TiWRh2 (space group P4/mmm), +1.6% biaxial strain in the (001) plane
functional: CHGNet 0.3.0 (machine-learned potential)
volume: 15 Å³ per atom

antiperovskite MgCNi3, at p = 9 GPa
functional: r²SCAN
volume: 10 Å³ per atom